{"formula": "elementary step MoF6* + Al* → MoF5* + AlF* on Mo(110)", "xc": "rev-vdW-DF2", "remark": "this method puts whole depositions too far uphill; an adsorbed state has a lower form, perhaps behind a barrier", "surface reaction energy ΔE, each adsorbate in its own cell [eV]": -2.55}
{"formula": "loss of one F atom from adsorbed CH3F to the Ru(0001) surface, leaving CH3* and F*", "xc": "rev-vdW-DF2", "remark": "not checked against measurements", "surface reaction energy ΔE, each adsorbate in its own cell [eV]": -1.24}